HSE06 on r²SCAN geometries gives an In atom (neighbours O at 2.06, 2.07, 2.13, 2.25, 2.28 and 2.31 Å; nearest metal Ga at 3.01 Å; 6.8 Å from the defect) at an O vacancy holding one H (charge 0; as H on metal; the missing O was bonded to 3 In; nearest metals In at 2.2 Å, In at 2.3 Å, In at 2.4 Å, Zn at 3.2 Å and In at 3.7 Å) in low-density amorphous structure of InGaZnO4 at 4.75 grams per cubic centimetre (remark: a learned potential made the glass; it may ionize in a larger cell; this form is never the stable one in HSE06) a s-like net spin within the atom's PAW radius of 0.003 electrons, a l = 1 projected spin population in the atom's PAW augmentation sphere of 0.001 electrons and a d-projected spin population within the atomic PAW sphere of 0.000 electrons. HSE06 on r²SCAN geometries gives a Ga atom (neighbours O at 1.84, 1.89, 1.91 and 1.94 Å; nearest metal Zn at 2.98 Å; 4.87 Å from the defect) at an O vacancy (charge +1; the missing O was bonded to 2 Ga and 1 Zn; nearest metals Ga at 1.9 Å, Zn at 2.5 Å, Zn at 2.9 Å, Ga at 3.2 Å and Ga at 3.5 Å) in Ga-Zn-O in the amorphous phase (Ga:Zn at. ratio 2:1) (remark: a learned potential made the glass; this form is never the stable one in HSE06) a s-like net spin within the atom's PAW radius of 0.003 electrons, a l = 1 projected spin population in the atom's PAW augmentation sphere of 0.003 electrons and a d-projected spin population within the atomic PAW sphere of 0.001 electrons. HSE06 on r²SCAN geometries predicts that an In atom (neighbours O at 2.04, 2.05, 2.24, 2.28 and 2.56 Å; H at 1.97 Å; nearest metal Zn at 3.03 Å; 1.97 Å from the defect) at an O vacancy holding one H (charge 0; as H on metal; the missing O was bonded to 1 In, 2 Ga and 1 Zn; nearest metals Ga at 1.8 Å, In at 1.9 Å, Zn at 2.6 Å, Ga at 2.6 Å and In at 3.6 Å) in amorphous In-Ga-Zn-O (In:Ga:Zn = 1:2:1) (remark: a learned potential made the glass; this form is never the stable one in HSE06) has a s-like net spin within the atom's PAW radius of 0.003 electrons, a l = 1 projected spin population in the atom's PAW augmentation sphere of 0.008 electrons and a d-projected spin population within the atomic PAW sphere of 0.004 electrons.